According to r2SCAN, B6 Ba3 F2 O11 (space group P2$_1$) (remark: signs depend on the cell's orientation) has an optical-phonon contribution to the Pockels tensor element r$_{22}$ of -0.71 pm/V, an optical-phonon contribution to the Pockels tensor element r$_{61}$ of 0.31 pm/V, an optical-phonon contribution to the Pockels tensor element r$_{12}$ of 0.13 pm/V, an optical-phonon contribution to the Pockels tensor element r$_{32}$ of 0.25 pm/V, an optical-phonon contribution to the Pockels tensor element r$_{63}$ of 0.19 pm/V and an optical-phonon contribution to the Pockels tensor element r$_{41}$ of 0.09 pm/V.